Simulation summary

Formula; Space group; Case; Functional; Density of states N(E) averaged over approximately EF ± 0.4 eV [states/eV per atom]
Sr2Ni3AuSb4; C222; Si at the Sb position (SiSb) (site 1 of 3), substitution level 1/12; r2SCAN+SOC; 0.486